lithium aluminum bromide (LiAlBr4) [Cmcm] | HSE | calculated smallest valence-to-conduction band separation at the same k-point: 5.10 eV
Li2C2O4 [P21/c] | HSE06+D3 | calculated smallest valence-to-conduction band separation at the same k-point: 5.31 eV | mass density: 2.33 g cm⁻³ | energy above the convex hull of competing phases: 82 meV atom⁻¹